When Li7Ru6O18 in C2/m is calculated with HSE06, the computed VBM–CBM gap is 1.80 eV.

We ran HSE06 on monoclinic InZn$_{2}$MgNaS$_{5}$ in P2$_{1}$/m and found that its computed VBM–CBM gap is 2.62 eV.

When Cu2ZnSiTe4 in Pc is calculated with HSE06, the computed VBM–CBM gap is 1.34 eV. When Cu2ZnSiTe4 (tetragonal, I-42m) is measured, the band gap is 1.47 eV.

When orthorhombic Zn$_{2}$Cd$_{3}$Mg$_{7}$As$_{8}$ in Pmm2 is calculated with G0W0 with spin-orbit coupling, the computed VBM–CBM gap is 1.22 eV.